First-principles data

rhombohedral TiBaO3, +2.25% uniaxial strain along [11-20] | r2SCAN meta-GGA | calculated energy band gap: 2.75 eV [experiment: TiBaO3 (P4mm): band gap = 3.2 eV (undoped)]
epsilon-Mn | PBEsol+DMFT | calculated energy band gap: 0.00 eV [experiment: Mn (β, P4132): band gap = 0 eV (metallic, no gap)]